Simulation summary

PBEsol ΔSCF on r²SCAN+rVV10 geometries run on hydroxylated (-111) face of monoclinic-phase HfO2 bearing 2.3 terminal and 2.3 bridging OH groups per square nanometer, C atom (in C4H12GaN2; bonded to 3 H and N; one of 4 alike) of the adsorbed product of the step O-H* + Ga(NMe2)3 → O-Ga(NMe2)2* + HNMe2, surface concentration Γ = 0.76 nm⁻² (remark: its lab check passed, but had no case like this; the product may have lower forms) finished: C 1s BE (vs. E_vac of the adsorbate-free surface, one-point calibration to experiment) = 290.44 eV
HSE06 ΔSCF on r²SCAN+rVV10 geometries run on bare α-quartz SiO2(0001), closed by siloxane bridges, C atom (bonded to 3 H and Al; one of 2 alike) of intact adsorbed AlMe2(OiPr), coverage 0.70 per nm² (remark: its lab check passed, but had no case like this) finished: C 1s BE (vs. E_vac of the adsorbate-free surface, one-point calibration to experiment) = 289.06 eV